Calculated properties

r²SCAN gives AlCu2NiSc4 in R-3m an interband part of Im ε(ω) at a photon energy of 3 eV of 11 and an interband part of Im ε(ω) at a photon energy of 5 eV of 8.6.
r²SCAN gives La8CO4N3 in R-3m an interband part of Im ε(ω) at a photon energy of 3 eV of 2.3 and an interband part of Im ε(ω) at a photon energy of 5 eV of 3.2.
r²SCAN gives Ni3Rh2 in I4/mmm an interband part of Im ε(ω) at a photon energy of 0.5 eV of 80, an interband part of Im ε(ω) at a photon energy of 0.75 eV of 63, an interband part of Im ε(ω) at a photon energy of 1 eV of 51, an interband part of Im ε(ω) at a photon energy of 1.25 eV of 47, an interband part of Im ε(ω) at a photon energy of 1.5 eV of 38 and an interband part of Im ε(ω) at a photon energy of 2 eV of 26.
r²SCAN predicts that Cu3PdHf2 in P4mm has an interband part of Im ε(ω) at a photon energy of 0.5 eV of 37, an interband part of Im ε(ω) at a photon energy of 0.75 eV of 23, an interband part of Im ε(ω) at a photon energy of 1 eV of 22, an interband part of Im ε(ω) at a photon energy of 1.25 eV of 15, an interband part of Im ε(ω) at a photon energy of 1.5 eV of 17 and an interband part of Im ε(ω) at a photon energy of 2 eV of 18.
r²SCAN predicts that AgPt2La2 in P4/mbm has an interband part of Im ε(ω) at a photon energy of 0.5 eV of 59, an interband part of Im ε(ω) at a photon energy of 0.75 eV of 35, an interband part of Im ε(ω) at a photon energy of 1 eV of 38, an interband part of Im ε(ω) at a photon energy of 1.25 eV of 27, an interband part of Im ε(ω) at a photon energy of 1.5 eV of 18 and an interband part of Im ε(ω) at a photon energy of 2 eV of 11.
r²SCAN gives Ga2Mg4La in Cmmm an interband part of Im ε(ω) at a photon energy of 0.5 eV of 47, an interband part of Im ε(ω) at a photon energy of 0.75 eV of 39, an interband part of Im ε(ω) at a photon energy of 1 eV of 27, an interband part of Im ε(ω) at a photon energy of 1.25 eV of 28, an interband part of Im ε(ω) at a photon energy of 1.5 eV of 33 and an interband part of Im ε(ω) at a photon energy of 2 eV of 26.
r²SCAN predicts that ordered Hf0.5Zr1.5CSb in P3m1 has an interband part of Im ε(ω) at a photon energy of 3 eV of 12 and an interband part of Im ε(ω) at a photon energy of 5 eV of 12.
r²SCAN gives breithauptite (NiSb) an interband part of Im ε(ω) at a photon energy of 3 eV of 13 and an interband part of Im ε(ω) at a photon energy of 5 eV of 7.9.
r²SCAN gives Ag3Ga2Sn in Cmcm an interband part of Im ε(ω) at a photon energy of 0.5 eV of 82, an interband part of Im ε(ω) at a photon energy of 0.75 eV of 48, an interband part of Im ε(ω) at a photon energy of 1 eV of 47, an interband part of Im ε(ω) at a photon energy of 1.25 eV of 46, an interband part of Im ε(ω) at a photon energy of 1.5 eV of 31 and an interband part of Im ε(ω) at a photon energy of 2 eV of 19.
r²SCAN predicts that La2IrPtZn4 in Amm2 has an interband part of Im ε(ω) at a photon energy of 0.5 eV of 53, an interband part of Im ε(ω) at a photon energy of 0.75 eV of 36, an interband part of Im ε(ω) at a photon energy of 1 eV of 28, an interband part of Im ε(ω) at a photon energy of 1.25 eV of 24, an interband part of Im ε(ω) at a photon energy of 1.5 eV of 20 and an interband part of Im ε(ω) at a photon energy of 2 eV of 18.
r²SCAN gives TiVMo14 in Cmmm an interband part of Im ε(ω) at a photon energy of 0.5 eV of 53, an interband part of Im ε(ω) at a photon energy of 0.75 eV of 34, an interband part of Im ε(ω) at a photon energy of 1 eV of 36, an interband part of Im ε(ω) at a photon energy of 1.25 eV of 37, an interband part of Im ε(ω) at a photon energy of 1.5 eV of 34 and an interband part of Im ε(ω) at a photon energy of 2 eV of 29.
r2SCAN+rVV10 gives Au2SrSb2 in P21/m an interband part of Im ε(ω) at a photon energy of 3 eV of 15 and an interband part of Im ε(ω) at a photon energy of 5 eV of 6.5.
r²SCAN gives In4Ag2Ca3 in C2/m an interband part of Im ε(ω) at a photon energy of 0.5 eV of 43, an interband part of Im ε(ω) at a photon energy of 0.75 eV of 26, an interband part of Im ε(ω) at a photon energy of 1 eV of 18, an interband part of Im ε(ω) at a photon energy of 1.25 eV of 27, an interband part of Im ε(ω) at a photon energy of 1.5 eV of 31 and an interband part of Im ε(ω) at a photon energy of 2 eV of 22.
r²SCAN predicts that Sc2SiSb in Cmcm has an interband part of Im ε(ω) at a photon energy of 3 eV of 13 and an interband part of Im ε(ω) at a photon energy of 5 eV of 9.2.
r²SCAN gives CaSc3Ni8 in R3m an interband part of Im ε(ω) at a photon energy of 3 eV of 12 and an interband part of Im ε(ω) at a photon energy of 5 eV of 7.6.
r²SCAN predicts that Sn2AuPd3La2 in P3m1 has an interband part of Im ε(ω) at a photon energy of 0.5 eV of 74, an interband part of Im ε(ω) at a photon energy of 0.75 eV of 40, an interband part of Im ε(ω) at a photon energy of 1 eV of 21, an interband part of Im ε(ω) at a photon energy of 1.25 eV of 11, an interband part of Im ε(ω) at a photon energy of 1.5 eV of 7.9 and an interband part of Im ε(ω) at a photon energy of 2 eV of 8.6.